- monoclinic NbTe2 (C2/m), +3% biaxial strain in the (010) plane: WC density of states within about 0.2 eV of the Fermi energy 0.461 states/eV per atom
- AlPt₂Mn₂Ti₂Ge (No. 115): optB86b-vdW density of states within about 0.2 eV of the Fermi energy 0.424 states/eV per atom, spin polarization P close to the Fermi level 11.35 %, largest single-site spin moment (m_max) 0.398 μB